The Y_{Al}–Zr_{Al} complex in AlN (charge -1, spin 1, about Cs symmetry, nucleus: Al with 4 N at 1.80 to 1.92 Å, 3.23 Å from the atom with the most spin, mean of 2 alike) was studied in HSE06 (remark: sensitive to the k-mesh; the isotropic part lacks core polarization), where its isotropic ²⁷Al HFCC equals 9.19 MHz and its axial part b of the aluminum-27 hyperfine interaction (A∥ = A_iso + 2b) equals 0.60 MHz.
Within r2SCAN on HSE06 geometries, Nb_{Al} in sapphire (Al2O3) (charge -1, spin 3/2, about C3 symmetry, nucleus: Al with 6 O at 1.81 to 1.98 Å, 3.55 Å from the atom with the most spin, mean of 3 alike) (remark: the isotropic part lacks core polarization) is found to have an isotropic ²⁷Al HFCC of 7.02 MHz and an axial part b of the aluminum-27 hyperfine interaction (A∥ = A_iso + 2b) of 0.57 MHz.